Calculated properties

r2SCAN+rVV10 run on Cl-terminated Si(001)-(2×1), reaction GeCl2(g) + Cl* → GeCl3* (insertion in a surface bond) at a surface Si atom, simulation cell of area 2.36 nm² (remark: its k-points omit Γ, so the gap may be too wide) finished: calculated energy gap of the unreacted thin slab including surface states = 1.84 eV, calculated thin-slab band gap including surface states at the transition state = 1.69 eV, calculated thin-slab band gap including surface states with the products adsorbed = 1.84 eV
HSE06-D3(BJ)//r2SCAN+rVV10 run on α-cristobalite SiO2(101) with 4.9 single silanols per nm², etch step (*O)3SiF + SF4(g) → (*O)2SiF2 + *OSF3 (SF4 breaking the Si-O back bond), 1.63 nm² cell finished: calculated E_gap (thin slab, incl. surface states, before reaction) = 7.75 eV, E_HOMO − E_vac of the slab before reaction = -9.15 eV, lowest unoccupied level of the slab relative to the vacuum level before reaction = -1.40 eV, calculated band gap of the thin slab at the transition state, including surface states = 6.14 eV, calculated band gap of the thin slab with adsorbed products, including surface states = 6.79 eV
HSE06-D3(BJ)//r2SCAN+rVV10 run on (10-10) face of beta-Si3N4 carrying 4.5 NH2 and 4.5 NH groups per square nanometer, etch step (*N)3Si(NH2) + H2O(g) → (*N)2Si(NH2)(OH) + *NH (H2O breaking the Si-N back bond), in-plane cell area of 1.32 nm² finished: calculated E_gap (thin slab, incl. surface states, before reaction) = 4.67 eV, E_HOMO − E_vac of the slab before reaction = -5.52 eV, lowest unoccupied level of the slab relative to the vacuum level before reaction = -0.85 eV
HSE06-D3(BJ)//r2SCAN+rVV10 run on H-terminated Ge(100)-(2×1) (one H per dimer atom), etch step (*Ge)2(*GeH)GeH + HF(g) → (*Ge)2GeHF + *GeH2 (HF breaking the Ge-Ge dimer bond), in-plane cell area of 1.28 nm² (remark: its k-points omit Γ, so the gap may be too wide) finished: calculated E_gap (thin slab, incl. surface states, before reaction) = 1.74 eV, E_HOMO − E_vac of the slab before reaction = -5.11 eV, lowest unoccupied level of the slab relative to the vacuum level before reaction = -3.37 eV, calculated band gap of the thin slab at the transition state, including surface states = 1.57 eV, calculated band gap of the thin slab with adsorbed products, including surface states = 1.85 eV
r2SCAN+rVV10 run on fluorinated α-Al2O3(0001), with 5.1 terminal F and 5.1 bridging F per nm², etch step *AlF2 + HF(g) → *AlF2-F + H (on 1 O) (HF splitting its H-F bond), in-plane cell area of 1.37 nm² finished: calculated E_gap (thin slab, incl. surface states, before reaction) = 6.53 eV, calculated band gap of the thin slab at the transition state, including surface states = 6.12 eV
HSE06-D3(BJ)//r2SCAN+rVV10 run on Si0.5Ge0.5(100)-(2×1), with one H on each dimer atom, etch step (*Si)Ge(OH)3 + H2O(g) → *SiH + Ge(OH)4(g) (H2O breaking the last Ge-Si back bond; once the site has reacted with 2 H2O), at the Ge that starts bonded to O at 1.78, O at 1.79, O at 1.80 and Si at 2.39 Å, whose 2.39 Å bond breaks, 1.22 nm² cell (remark: its k-points omit Γ, so the gap may be too wide; one random arrangement of the alloy) finished: calculated E_gap (thin slab, incl. surface states, before reaction) = 2.18 eV, E_HOMO − E_vac of the slab before reaction = -5.21 eV, lowest unoccupied level of the slab relative to the vacuum level before reaction = -3.03 eV